DFT results

Within rVV10, a sheet of W2S3Te in C2/m (3 layers) is found to have a cleavage energy of 0.49 J/m².
The neutral sodium vacancy (site 2 of 2) in Na$_{2}$AgTlF$_{6}$ in R3 (supercell size: 30 atoms) was studied in PBEsol+SOC, where its net spin moment of the cell equals 0.984 μB, its largest spin moment on one atom equals 0.426 μB and its largest orbital moment on one atom, in size equals 0.126 μB.
A 2D slab of Al$_{3}$B$_{5}$N$_{5}$P$_{3}$ in Cm (2-layer stack) was studied in HSEsol (remark: doubtful: the cell may not be fully relaxed), where its theoretical smallest direct gap equals 2.761 eV.
ordered CdS$_{0.4}$Se$_{0.4}$Te$_{0.2}$(010) surface in Cm (8.6 Å thin film) was studied in HSE06, where its mean distance to the nearest neighbour equals 2.559 Å, its distance between the film's outermost nuclei equals 7.521 Å and its shortest distance between two atoms equals 2.474 Å.
Within WC, hexagonal PdTe is found to have a density of states within about 0.4 eV of the Fermi level of 0.509 states/eV per atom.
Within PET-OMAD-S (machine-learned potential), a cadmium substitutional on zinc in La$_{2}$Zn$_{2}$AsSbO$_{2}$ in P4mm (substitution level 1/8) is found to have a substitution energy of 0.23 eV.
The neutral barium vacancy in Ba$_{3}$MgLa$_{3}$Se$_{8}$ in R-3m (30-atom supercell, elemental reference states) was studied in AM05 (remark: doubtful: it includes the strain energy of another functional's geometry), where its formation energy equals 2.68 eV.
PbSnSe2 in R-3m was studied in mBEEF (remark: doubtful: it includes the strain energy of another functional's geometry), where its formation energy equals -0.42 eV per atom.